When an O vacancy with added F near the interface of amorphous HfO2 on amorphous InGaZnO4 (6.3 Å into the amorphous InGaZnO4 from interface 1) is calculated with r2SCAN (remark: one site in one model; a nearby site is lower; a lower state of another sort isn't counted; a lower structure may be missing; not checked against measurements), the binding energy (positive if bound) relative to interstitial F 5.0 Å into the amorphous InGaZnO4 (Fermi level at the VBM of amorphous InGaZnO4) is 1.97 eV, the binding energy (positive if bound) relative to interstitial F 5.0 Å into the amorphous InGaZnO4 (Fermi level at mid-gap of amorphous InGaZnO4) is 1.97 eV and the binding energy (positive if bound) relative to interstitial F 5.0 Å into the amorphous InGaZnO4 (Fermi level at the CBM of amorphous InGaZnO4) is 1.97 eV.